Task: estimate the r2SCAN result for a Co interstitial defect (Co_i) in Al2MgO4 spinel (remark: a lower state may be missing).
Answer: local moment on the Co atom (charge +4, in its PAW sphere) 0.84 μB, local moment on the Co atom (charge +2, in its PAW sphere) 2.61 μB, local moment on the Co atom (charge +1, in its PAW sphere) 1.86 μB and local moment on the Co atom (charge 0, in its PAW sphere) 1.04 μB